DFT results

Formula, Space group, Case, Functional, Remark, Result, expt.
Ni3Si (trinickel silicide), Pm-3m, -, PW91, -, mean atomic volume 10.8 Å³ per atom, -
4H-stannic sulfide, P63mc, -, PBE+D3(BJ), -, mean atomic volume 22.6 Å³ per atom, -
chalcopyrite cadmium germanium diarsenide, -, under biaxial strain of +0.75% in the (001) plane, SCAN, -, strain energy per atom 0.593 meV per atom; average in-plane stress (σxx + σyy)/2 (tensile > 0) 0.604 GPa, -
ZrSiO4 (zirconium(IV) silicate), P-421m, -, r2SCAN+D3(BJ)-ATM, -, stiffness matrix element C33 580.0 GPa; stiffness matrix element C44 73.39 GPa, -
NbTiO4, Cmmm, -, PET-OMat-S (machine-learned potential), without LO-TO splitting, highest Γ-point phonon frequency 634 1/cm, -
hexagonal yttrium(III) oxide, P-3m1, -, DFT-PBE, -, polycrystalline shear modulus in the Voigt-Reuss-Hill approximation 42.89 GPa; Hill Young's modulus EH 116.8 GPa; stiffness matrix element C11 242.3 GPa; stiffness matrix element C12 137.6 GPa; stiffness matrix element C13 92.20 GPa, "Y2O3 (cubic, Ia-3): shear modulus 65.5 GPa (polycrystal, 298 K, resonance), Young's modulus 179 GPa (ceramic)"
MgSc2N2F2, F-43m, -, DFT-PBE, doubtful, hole conductivity effective mass (directional harmonic mean) 2.376 m_0, -
Mn3PtNi2Sb3, P3m1, -2% biaxial strain in the (0001) plane, SevenNet-0 (machine-learned potential), -, strain energy per atom 5.287 meV per atom; average in-plane stress (σxx + σyy)/2 (tensile > 0) -2.251 GPa, -
wurtzite ZnSe, P63mc, -1.5% biaxial strain in the (0001) plane, DFT-PBE, -, hole conductivity effective mass (directional harmonic mean) 0.269 m_0; strain energy per atom 3.515 meV per atom; average in-plane stress (σxx + σyy)/2 (tensile > 0) -1.706 GPa, "unstrained ZnSe (phase not stated): hole mass 0.6 m_e (300 K, zincblende and wurtzite not distinguished)"
WVS3Se, P3m1, -, optB88-vdW, -, D(E) averaged from about 0.2 eV below to about 0.2 eV above EF 0.262 states/eV per atom; spin polarization near the Fermi level -31.36 %; largest atomic spin magnetic moment 0.751 Bohr magnetons, -
LiAsBr4, C2/m, -, PBE+D3(BJ), -, calculated bandgap 1.94 eV, -
VMnZn6, P4/mmm, -1.6% biaxial strain in the (001) plane, DFT-PBEsol, doubtful, net magnetization 0.19 μB per atom, -